First-principles data

[r2SCAN] FePtCu2 (I-4m2), Ag replacing Pt (AgPt), 1 in 8: density of states within about 0.4 eV of the Fermi level = 0.568 states/eV per atom, spin polarisation near the Fermi level = -56.01 %, net spin moment of the cell = 28.61 μB, largest spin moment on one atom = 3.331 μB